Computed values

Within LDA, a neutral argon interstitial in Li2BaCaP2 (space group P-3m1) (vs. pure elements, 54 atoms/cell) (remark: doubtful: it includes the strain energy of another functional's geometry) is found to have an E_f of 2.12 eV.
A neutral Sb-on-P antisite (site 3 of 3) in Ga8P3As2Sb3 (space group P3m1) (48-atom cell, from the pure elements) was studied in PET-OMat-S (machine-learned potential), where its E_f equals 0.42 eV.
Within PET-OMat-S (machine-learned potential), a neutral vacancy on the molybdenum sublattice (site 3 of 3) in ZrMo3S6Te2 (space group P3m1) (vs. pure elements, 36 atoms/cell) (remark: doubtful: it includes the strain energy of another functional's geometry) is found to have an E_f of 3.63 eV.
A neutral S vacancy (site 1 of 4) in ZrTaSn2S8 (space group P2/m) (24-atom cell, from the pure elements) was studied in r2SCAN+D3(BJ), where its E_f equals 2.11 eV.
A neutral Co vacancy in Sc2Co2Si (space group C2/m) (35-atom cell, from the pure elements) was studied in r2SCAN, where its E_f equals 1.21 eV.
A neutral nitrogen interstitial in Ni2AgAl3 (space group P4/mmm) (vs. pure elements, 24 atoms/cell) was studied in LDA (remark: doubtful: it includes the strain energy of another functional's geometry), where its E_f equals 0.36 eV.
A neutral Ru-on-Ti antisite in Ba2TiRuO6 (space group P4/mmm) (40-atom cell, from the pure elements) was studied in r2SCAN+D3(BJ)-ATM (remark: doubtful: it includes the strain energy of another functional's geometry), where its E_f equals 6.90 eV.
Within MS-PBEl, a neutral Pb vacancy in Sc2Pd2Pb (space group P4/mbm) (30-atom cell, from the pure elements) (remark: doubtful: it includes the strain energy of another functional's geometry) is found to have an E_f of 2.23 eV.
Within PBEsol, a neutral silver-on-rubidium antisite in Rb2ScAgF6 (space group Fm-3m) (vs. pure elements, 30 atoms/cell) (remark: doubtful: the cell's symmetry or starting geometry may have kept it from a lower structure) is found to have an E_f of 5.01 eV.
A neutral vacancy on the cobalt sublattice in CoZnSb (space group F-43m) (vs. pure elements, 24 atoms/cell) was studied in r2SCAN+rVV10 (remark: doubtful: it includes the strain energy of another functional's geometry), where its E_f equals -0.08 eV.
The neutral aluminum self-interstitial in Sr2In2Al (space group C2/m) (vs. pure elements, 30 atoms/cell) was studied in PBEsol, where its E_f equals 0.83 eV.
Within AM05, a neutral Ba vacancy in BaMg2P2 (space group I4/mmm) (45-atom cell, from the pure elements) (remark: doubtful: it includes the strain energy of another functional's geometry) is found to have an E_f of 4.48 eV.
Within SevenNet-0 (machine-learned potential), the neutral beryllium self-interstitial in Be2Zn3SSe4 (space group I-4m2) (vs. pure elements, 50 atoms/cell) (remark: doubtful) is found to have an E_f of 0.96 eV.
Within MACE-MPA-0 (machine-learned potential), a neutral bismuth-on-lanthanum antisite in Rb2LaBiSe4 (space group P2/m) (vs. pure elements, 32 atoms/cell) is found to have an E_f of 4.12 eV.
A neutral Ag vacancy (site 5 of 7) in AuAg14Bi (space group Amm2) (32-atom cell, from the pure elements) was studied in HSE06 (remark: doubtful: it includes the strain energy of another functional's geometry), where its E_f equals 0.85 eV.
A neutral aluminum-on-iron antisite in La2FeAlO6 (space group R-3) (vs. pure elements, 40 atoms/cell) was studied in PBEsol (remark: not the ground state), where its E_f equals -4.98 eV.
Within HSE06, the neutral gallium self-interstitial in InGa3Al2N6 (space group C222) (vs. pure elements, 24 atoms/cell) (remark: doubtful: it includes the strain energy of another functional's geometry) is found to have an E_f of 8.44 eV.
Within PET-OMat-S (machine-learned potential), a neutral Fe vacancy (next to 8 Fe) in Fe5GaGe2 (space group I4/mmm) (32-atom cell, from the pure elements) is found to have an E_f of 1.62 eV.
A neutral potassium-on-indium antisite in K2NaInAs2 (space group C2/c) (vs. pure elements, 24 atoms/cell) was studied in PET-OMat-S (machine-learned potential), where its E_f equals 1.93 eV.
A neutral vacancy on the chlorine sublattice in Rb2PdF2Cl2 (space group Pmm2) (vs. pure elements, 28 atoms/cell) was studied in r2SCAN+D3(BJ), where its E_f equals 2.68 eV.
Within WC, a neutral vacancy on the sodium sublattice in Na2Pd3O4 (space group Immm) (vs. pure elements, 36 atoms/cell) (remark: doubtful: it includes the strain energy of another functional's geometry) is found to have an E_f of 2.26 eV.
A neutral selenium-on-gallium antisite (site 4 of 4) in Ga4Se3S (space group C2/m) (vs. pure elements, 32 atoms/cell) was studied in rVV10, where its E_f equals 2.44 eV.
Within PBEsol, a neutral oxygen interstitial in Sc4Ru3Si (space group P4/mmm) (vs. pure elements, 32 atoms/cell) is found to have an E_f of -3.33 eV.
Within r2SCAN, a neutral iron-on-scandium antisite in ScTaFe4 (space group F-43m) (vs. pure elements, 24 atoms/cell) is found to have an E_f of 0.68 eV.